Calculated properties

formula & system & functional & remark & core-level Ga 2p3/2 binding energy (from the vacuum level of the adsorbate-free surface, calibrated to one measured line) [eV] \\
\hline
clean GaN(10-10) & surface Ga atom (bonded to 3 N, and to C of the adsorbate; 0.1 Å above the adsorbate-free surface's top heavy atom) beside intact adsorbed AlMe3, coverage 1.01 per nm² & PBEsol ΔSCF on r2SCAN+rVV10 geometries & its lab check passed, but had no case like this; partly dissociated, with a bond stretched by over 18%; its calibration, in a metal, may not carry over; at best metastable, as a reacted form is lower & 1121.27 \\